CdZnTe$_{2}$ [R3m, no. 160], (0001)-plane biaxial strain: -0.75% / bond-order (force field) / lowest optical phonon at the zone centre (negative if imaginary): 61.85 cm⁻¹